Calculated properties

At the r2SCAN-L level, Li<sub>2</sub>CsSb (space group Pmmn, #59) (remark: doubtful) shows a hole effective mass m<sub>h</sub>* harmonically averaged over directions of 0.413 mₑ.
At the PBEsol level, Ba2SiTe4 (space group Ama2) shows a hole effective mass m<sub>h</sub>* harmonically averaged over directions of 0.492 mₑ.
At the PBEsol level, Cd<sub>2</sub>KF<sub>5</sub> (space group Immm, #71) (remark: doubtful) shows a hole effective mass m<sub>h</sub>* harmonically averaged over directions of 8.181 mₑ.
At the r²SCAN level, Ca<sub>3</sub>SeC<sub>3</sub> (space group P-6m2, #187) shows a hole effective mass m<sub>h</sub>* harmonically averaged over directions of 0.675 mₑ.
At the PBEsol level, Ga8N2AsP3Sb2 (space group C2) shows a hole effective mass m<sub>h</sub>* harmonically averaged over directions of 0.235 mₑ and a mixing energy relative to Ga<sub>4</sub>NAs<sub>2</sub>Sb and Ga<sub>4</sub>NP<sub>2</sub>Sb in the I-42m structure of 1.044 meV atom⁻¹.
According to vdW-DF3-opt1, CuZnCdInS4 (space group I-4) has a hole effective mass m<sub>h</sub>* harmonically averaged over directions of 0.295 mₑ and a mixing energy relative to CuCd<sub>2</sub>InS<sub>4</sub> and CuZn<sub>2</sub>InS<sub>4</sub> in the I-42m structure of -0.209 meV atom⁻¹.
At the r²SCAN level, a sheet of WMo2Se4Te2 (space group Cm) (1 layer) shows a hole effective mass m<sub>h</sub>* harmonically averaged over directions of 0.599 mₑ.
At the r2SCAN+D3(BJ) level, SbBO3 (space group P-1) shows a hole effective mass m<sub>h</sub>* harmonically averaged over directions of 1.414 mₑ.